First-principles data

With MACE-MPA-0 (machine-learned potential), we obtain for SrSiS3 (space group Pm-3m) an E_f of -0.91 eV atom⁻¹. Calculations on ScHfBi (space group P4/nmm) with HSE06 (remark: doubtful: it includes the strain energy of another functional's geometry) yield an E_f of -0.50 eV atom⁻¹. With r²SCAN+rVV10, we obtain for ZrVS3Se (space group Pm) an E_f of -1.35 eV atom⁻¹. With mBEEF, we obtain for Mg4ZnSe2Te3 (space group Cm) (remark: doubtful: it includes the strain energy of another functional's geometry) an E_f of -1.03 eV atom⁻¹. With PBEsol, we obtain for BaZnO2 (space group P4/nmm) an E_f of -2.11 eV atom⁻¹. With LDA, we obtain for CuC2N3 (space group Cmcm) an E_f of 0.27 eV atom⁻¹. Calculations on Fe4IrCd5 (space group P4/mmm) with MS-B86bl (remark: doubtful: it includes the strain energy of another functional's geometry) yield an E_f of 0.39 eV atom⁻¹. Calculations on Hf2CN (space group C2/m) with rMS-RPBEl (remark: doubtful: it includes the strain energy of another functional's geometry) yield an E_f of -1.38 eV atom⁻¹. Calculations on PbSn4S2Te3 (space group I4/mmm) with PBEsol yield an E_f of -0.31 eV atom⁻¹. Calculations on Sc4CdCu2Zn (space group R-3m) with rMS-RPBEl (remark: doubtful: it includes the strain energy of another functional's geometry) yield an E_f of -0.30 eV atom⁻¹. Calculations on CdGa2SnAs4 (space group I-42m) with r²SCAN-L yield an E_f of -0.27 eV atom⁻¹. With HSE06, we obtain for Al2Ge3 (space group Fmmm) an E_f of 0.28 eV atom⁻¹.